{"formula": "palladium cadmium arsenide Pd5CdAs", "sg": "P4/mmm, #123", "case": "same cell size and shape as Pd5InAs", "xc": "DFT (r2SCAN)", "intrinsic resistivity at 300 K [micro-ohm cm]": 9}
{"formula": "intermetallic SrCuIn2Sn", "sg": "I4mm, #107", "xc": "DFT-PBEsol", "intrinsic resistivity at 300 K [micro-ohm cm]": 14}
{"formula": "Ti6C3N2", "sg": "C2/m, #12", "xc": "DFT-PBEsol", "intrinsic resistivity at 300 K [micro-ohm cm]": 18}
{"formula": "intermetallic ZrAuAl2", "sg": "P4/mmm, #123", "case": "same cell size and shape as ZrAuGa2", "xc": "DFT (r2SCAN)", "intrinsic resistivity at 300 K [micro-ohm cm]": 16}